| Compound | Space group | Case | Functional | Remark | Result |
|---|---|---|---|---|---|
| gadolinium-doped GaN, hexagonal BN-like polymorph with planarity enforced, 16.7% cation-site doping | - | in-plane cell vectors of the wurtzite phase's (0001) plane scaled by -2% biaxial strain, one special quasi-random Ga40Gd8N48 cell | PBEsol | not checked against measurements | lattice constant a 3.227 Å; lattice constant c 5.785 Å |
| a Si dangling bond (backed by three Si) with added F near the interface of SiO2 on Si(001) | - | 0.8 Å into the Si from interface 2 | HSE06 | one site in one model | total spin magnetization in charge state 0 0.00 μ_B; closest-neighbor bond length of the F atom, to Si, charge state 0 1.606 Å; IAO charge of the F atom, charge state 0 -0.53 e |
| SiMe4 adsorbed on bare CoSi2(111), ending in a Si-Co-Si trilayer | - | intact molecule, surface coverage 0.91 nm^-2 | rev-vdW-DF2 | not checked against measurements | adsorption energy E_ads (negative = exothermic) -0.37 eV |
| Al8Mo3 | C2/m | Al-Mo divacancy, cell with β = 101° | r2SCAN | not checked against measurements; a lower path may exist; uses lower magnetic states in which it wasn't relaxed; the path runs obliquely to this direction | a-axis migration volume 5.5 Å³; effective attempt frequency ν* from the Vineyard formula, a direction 28 THz; modulus of the transition state's imaginary vibrational frequency for the jump along the a axis 3.2 THz |
| P21/c ZrO2 with 3.12% of the cations replaced by Sc and 3.12% by Nb | - | fully relaxed Zr30ScNbO64 supercell, one special quasi-random structure | r2SCAN | not checked against measurements | ε∞ (mean) 4.89 |
| trimethyl(pyrrolidino)silane adsorbed on diamond(100)-(2×1), with one H on each dimer atom | - | intact molecule, surface coverage 0.99 nm^-2 | rev-vdW-DF2//r2SCAN+rVV10 | not checked against measurements | adsorption energy E_ads (negative = exothermic) -0.55 eV |
| SiH(OH)2–OSiH3 + OH⁻ reaction in water (Si–O cleavage, cluster model of HSQ) | - | 3 extra explicit H2O, [etchant] = 1 M, associative pathway | PBE0-D3(BJ)/SMD//B3LYP-D4 | this method missed its lab check; the change with temperature is unreliable | log₁₀(k_TST/s⁻¹) per bond (80 °C, [etchant] = 1 M) 4.5 |
| Zr–Br bond in gas-phase ZrBr | - | - | r2SCAN-D4//ωB97X-D3(BJ) | not checked against measurements; includes a large, rough spin-orbit shift; a ground state's spin is unsure; an atom's spin-orbit lowering may be too small | bond strength (BDE, 0 K) 4.46 eV |
| aqueous conversion of [Cu(OH)2(H2O)3] (square pyramidal, doublet) to [Cu(OH)2(H2O)2] (square planar, doublet) | - | equation balanced using liquid H2O | LC-ωPBE-D3(BJ)/SMD//B3LYP-D4 with no outer waters | not checked against measurements | ΔG⦵ at 25 °C -5.4 kJ/mol |
| layered hexagonal (held flat) Al0.83Sc0.17N with Lu on 2.08% of the cation sites | - | stress-free, one quasi-random Al39Sc8LuN48 cell | LDA | not checked against measurements | energy above the wurtzite phase 97.0 meV per formula unit |
| amorphous SiO2 with 4.1 OH per nm² | - | etch step (*O)2SiF2 + HF(g) + HF(g) → (*O)SiF3 + *OH + HF(g) (HF breaking the Si-O back bond, with a second HF as the proton's relay; once the site has reacted with 1 HF), at a site where one Si atom starts bonded to F at 1.57, F at 1.57, O at 1.61, O at 1.61 Å, 1.45 nm² cell | transition-state theory on ωB97M-V//r2SCAN+rVV10 with a CCSD(T) cluster correction | r2SCAN+rVV10 missed its lab check on barriers; one patch of a glass that a learned potential made; one site of one small amorphous model; the surface is metastable, as it has a lower form | log10 of the rate coefficient in s⁻¹ for crossing the activation barrier from the adsorbed state, 25 °C -12.3; log10 of the rate coefficient in s⁻¹ for crossing the activation barrier from the adsorbed state, 250 °C -2.1; log10 of the rate coefficient in s⁻¹ for crossing the activation barrier from the adsorbed state, 600 °C 3.3 |
| amorphous HfAl2O5 | - | reaction Hf-O + H2O → Hf-OH + H-O of one molecule with one Hf-O bond, at one 2.07 Å bond picked for a low transition state, with the attacked Hf bonded to 7 O, and the leaving O to 2 Al and 1 Hf at angles of 103° and 104° to the bond, with the molecule beside it, before it reacts | r2SCAN+rVV10 | a learned potential made the glass; other bonds change too | net charge on the attacked Hf by Bader partitioning 2.59 e; Bader charge on the leaving O atom -1.38 e; net Bader charge on the reacting molecule's O -1.33 e; Bader charge of the transferred hydrogen 0.67 e |
| reaction Al(CH3)* → Al* + CH3* on Al/Sc-terminated Al3Sc(111) precovered with 9.5 C per nm² | - | periodic surface cell of 1.16 square nanometres | rev-vdW-DF2 | this method missed its lab check on clean surfaces' barriers; the layer has a lower arrangement that the search missed; the barrier may be far too high, as the path may not begin at the reactant's lowest pose; the surface itself rearranges; may include a further rebuilding of the surface; the top lies below the separated reactants or products | transition-state energy relative to that on the clean surface, both referenced to the gas phase -1.25 eV |
| amorphous 3:1:2 indium-gallium-zinc oxide | - | O atom (neighbours Zn at 1.99 Å (which has 4 O), In at 2.14 Å (5 O), In at 2.30 Å (5 O), In at 2.39 Å (4 O); 2.97 Å from the defect) at an O vacancy (charge 0; the missing O was bonded to 3 In and 1 Zn; nearest metals Zn at 1.5 Å, In at 2.0 Å, In at 2.4 Å, In at 2.7 Å and In at 3.4 Å) | LAK ΔSCF on r2SCAN geometries | not checked against measurements; a learned potential made the glass; includes a lasting rearrangement of the glass | ΔBE(O 1s) relative to the O mean in the defect-free film -0.51 eV |
| *CHC(O)O + *O → *CC(O)O + *OH on Mo(110) | - | - | rev-vdW-DF2 | not checked against measurements | reaction energy E_rxn, non-interacting separate adsorbates 0.85 eV |
| paired Y_Zr and V_O at the 180° DW on (100) in o-ZrO2 (Pca2_1) | - | same tetragonal distortion in both domains, no polar-layer offset, q = +1, complex at nonpolar parent coordinates (0, 0, 0) and (0.25, -0.25, 0.25), 3-coordinate O site, 51 Å² of DW per complex, DW motion without O leaving its cation tetrahedron | r2SCAN+rVV10 | not checked against measurements; the defect changes its form as the wall passes; a layer can be half reversed, so the wall's places are only nominal; the wall slides freely from some places; the fixed cell favours places midway through a step; depends on the cell's width; uncorrected for its images' field, which can attract the wall | overall energy barrier for the domain wall to pass the defect, easier direction 0.718 eV; maximum cumulative energy rise as the domain wall passes the defect, harder direction 0.814 eV |
| bare C54-TiSi2(001) | - | C atom (bonded to 3 H and C) of intact adsorbed EtCOOH, coverage 0.64 per nm² | RPBE ΔSCF on r2SCAN+rVV10 geometries | not checked against measurements; the thin slab distorts; the surface is metastable, as it has a lower form; a bond of the surface opens | ΔBE (C 1s, adsorbate-free surface WF added) vs. C bonded to 3 H and C in EtCOOH gas -1.84 eV |
| AlHF2(ads) on Al3Ti(110) with Al termination | - | - | detailed balance with unit sticking on r2SCAN+rVV10//rev-vdW-DF2 | the same calculation in rev-vdW-DF2 missed its lab check on binding energies | common logarithm of the desorption rate coefficient k_des in s⁻¹ at 200 °C -4.9; common logarithm of the desorption rate coefficient k_des in s⁻¹ at 300 °C -1.1; common logarithm of the desorption rate coefficient k_des in s⁻¹ at 400 °C 1.6 |
| InGaZnO4 in a low-density amorphous state at 5.53 g/cm³ | - | O atom (bonded to 1 In, 1 Ga and 2 Zn; to 1 In, 1 Ga and 1 Zn without the defect; 3.92 Å from the defect) at an O vacancy (charge 0; the missing O was bonded to 3 In and 1 Ga; nearest metals In at 2.2 Å, Ga at 2.2 Å, In at 2.4 Å, In at 2.8 Å and In at 3.0 Å) | HSE06 on r2SCAN geometries | such values missed their lab check; a learned potential made the glass | ¹⁷O quadrupole coupling C_Q (eQV_zz/h) 5.14 MHz |
| rutile SnO2 | P4_2/mnm, tetragonal | point defect V_O, lowest-energy configuration for each charge state | r2SCAN | not checked against measurements | minimum principal component of the elastic dipole tensor for q = 0 (positive = expansive) -2.1 eV; intermediate eigenvalue of the elastic dipole tensor in charge state 0 (positive for lattice expansion) 1.6 eV; P1 in the 0 charge state (elastic dipole principal values ordered P1 ≥ P2 ≥ P3, positive for dilatation of the crystal) 4.9 eV |
| gaseous RhI(CO)3 | - | name: tricarbonyliodorhodium | ωB97M-V//ωB97X-D3(BJ) | - | C 2p character of the added electron's orbital in the geometry-optimised anion 28 %; Rh 4d character of the added electron's orbital in the geometry-optimised anion 28 %; I 5p character of the added electron's orbital in the geometry-optimised anion 12 %; O 2p character of the added electron's orbital in the geometry-optimised anion 12 %; C 2s character of the added electron's orbital in the geometry-optimised anion 12 %; portion of the geometry-optimised anion's extra-electron orbital falling outside the shells occupied in the free atoms 7 % |
| amorphous Ta2O5 with 4.7 OH per nm² | - | reaction O-H* + Ru(EtCp)2 → O-Ru(EtCp)* + EtCpH (Ru(EtCp)2 = bis(ethylcyclopentadienyl)ruthenium) at a full inhibitor layer of acetylacetone (enol) (bound by Hacac + OH* → C5H7O2* + H2O; 3.1 per nm²), 1.27 nm² cell | optB88-vdW//r2SCAN+rVV10 | not checked against measurements; one patch of a glass that a learned potential made; the slab has a lower form | reaction energy with the products still adsorbed, referenced to the separated reactants 0.58 eV; net reaction energy with reactants and products at infinite separation 1.14 eV |
| 4H-SiC | P6_3mc, hexagonal | point defect Si_i, total spin moment of 0 μB in the +4 charge state and 1 μB in the +3 charge state, with a metastable structure in the +3 charge state | r2SCAN | one charge is never the lowest (negative U); an unsure charge correction; the carrier changes its orbital on the way; from an extrapolated curve; such barriers missed their lab check, and real ones can be far lower | Marcus barrier for electron capture in charge state +4 0.86 eV; Marcus barrier for hole capture in charge state +3 0.94 eV |
| amorphous In-Ga-Zn oxide (In:Ga:Zn = 4:2:3) | - | O atom (bonded to 2 In and 1 Ga; to 2 In, 1 Ga and 1 Zn without the defect; 2.77 Å from the defect) at an O vacancy holding one H (charge -1; as H on metal; the missing O was bonded to 1 In, 1 Ga and 2 Zn; nearest metals Ga at 1.7 Å, Zn at 2.1 Å, In at 2.5 Å, Zn at 2.9 Å and Zn at 3.5 Å) | HSE06 on r2SCAN geometries | such values missed their lab check; a learned potential made the glass; it may ionize in a larger cell; metals trap two of the electrons, and in HSE06 such forms are almost never as stable as charge +1 | ¹⁷O quadrupole coupling C_Q (eQV_zz/h) 5.63 MHz |
| hexagonal CuSr | P6_3/mmc, hexagonal | r2SCAN-relaxed structure | PBEsol + Boltzmann transport with a constant mean free path | the same calculation in r2SCAN missed its lab check; without dispersion, so weakly bound layers or chains may lie too far apart | initial slope dρ_H/dB of the ordinary Hall resistivity for B ∥ a at 295 K (negative if electron-like) -4.20 ×10⁻¹⁰ m³/C; ordinary Hall coefficient R0 in the low-field limit (T = 295 K, H ∥ c, negative for electrons) -0.116 ×10⁻¹⁰ m³/C; 295 K ordinary Hall coeff. (low field, avg. over directions, − for electrons, + for holes) -2.84 ×10⁻¹⁰ m³/C |
| non-crystalline Ga-Zn oxide of metal composition Ga:Zn = 1:2 | - | O atom (bonded to 1 Ga and 2 Zn; 2.86 Å from the defect) at an O vacancy holding one H (charge +1; as H on metal; the missing O was bonded to 4 Zn; nearest metals Zn at 1.8 Å, Zn at 2.0 Å, Zn at 2.5 Å, Zn at 3.0 Å and Ga at 3.0 Å) | r2SCAN | not checked against measurements; a learned potential made the glass; without the cell's charged background, about 0.2 eV higher per unit of positive charge; with the core hole its sign may differ | initial-state O 1s core-level binding energy shift relative to the O average in the defect-free film -0.36 eV; initial-state contribution to the O 1s binding energy shift, referenced to the same atom with no defect present 0.06 eV |
| CH3Cl* on γ-TiAl(110) with Al termination | - | - | RPBE//rev-vdW-DF2 | the same calculation in rev-vdW-DF2 missed its lab check | E_ads (negative if bound) 0.03 eV; formation energy E_f with respect to gaseous CH4, HCl and H2 0.97 eV |
| gaseous ScMe | - | name: methylscandium | CCSD(T)//ωB97X-D3(BJ) | not checked against measurements | adiabatic ionization energy 6.45 eV; vertical electron affinity EA_v 0.42 eV; adiabatic electron affinity (AEA) 0.55 eV; VDE (anion) 0.69 eV |
| tetragonal LaSi2 | I4_1/amd, tetragonal | La_Si–Si_i defect pair, most stable configuration found | r2SCAN | - | ΔV_rel, 96-site supercell 47.6 Å³; Bader charge on the La antisite 0.89 e; Q_Bader(Si_i) -0.64 e |
| the gas-phase ion-pair formation e⁻ + SiH(OMe)3 → SiH(OMe)2⁺ + OCH3⁻ + e⁻ | - | - | r2SCAN-D4//ωB97X-D3(BJ) | not checked against measurements | 0 K thermochemical limit for the reaction 9.97 eV |
| bare (101)-oriented anatase TiO2 substrate | - | ordered monolayer of the phosphonic acid C10H6F17O3P (R-PO(OH)2 → RPO3H* + H*, R = 1H,1H,2H,2H-perfluorodecyl, H* on a surface anion), areal density 2.07 nm⁻², 2-molecule supercell | optB88-vdW on rev-vdW-DF2 geometries | this kind of calculation missed its lab check; such changes were mostly too negative | ΔWF upon coating (vacuum-level offset, band bending not included) 0.03 eV |
| unsupported 3-cation-layer ZrO2 (100) slab cleaved from the tetragonal P42/nmc phase | - | indexed with a = 3.6 Å, b = 3.6 Å, c = 5.2 Å, no adsorbates | HSE06 on r2SCAN+rVV10 geometries | not checked against measurements; the film left that phase as it relaxed, and what it became depends on the search | surface excess energy per unit area relative to the parent crystal, averaged over both sides 1.229 J/m2; energy above the bulk monoclinic (P21/c) polymorph 1051.8 meV per cation; magnitude of the vacuum potential step across the slab 0.09 eV |